Computed values

Task: estimate the SevenNet-0 (machine-learned potential) result for SnAu2MgBa in I-4m2.
Answer: wavenumber of the lowest-lying optical phonon at the Brillouin zone centre (negative if imaginary) 41.77 cm^-1

Task: estimate the HSE06 hybrid DFT result for TlAgTe in P4/nmm (remark: doubtful).
Answer: electron effective mass m* 0.18 m_0